| compound | space group | system | functional | mean density of states in a window of roughly ±0.4 eV centred on EF [states/eV per atom] | spin polarisation of the electronic states near the Fermi level [%] | total magnetic moment per cell [μB] | highest spin moment of any atom [μB] |
|---|---|---|---|---|---|---|---|
| Fe3O4 | Amm2, #38 | point defect Sc_Fe (site 1 of 2), on 1 of 18 sublattice sites | vdW-DF2 | 0.641 | -7.09 | 5.141 | 3.570 |